{"compound": "sodium barium arsenide Na4BaAs2", "space_group": "R-3m", "method": "PET-MAD-S 1.6 (machine-learned potential)", "elastic stiffness coefficient c44 [GPa]": 16.75, "ν_H": 0.214, "isotropic aggregate V_P [km s⁻¹]": 3.998, "transverse wave speed c_T in a polycrystalline solid [km s⁻¹]": 2.412, "θ_D^el [K]": 264.7}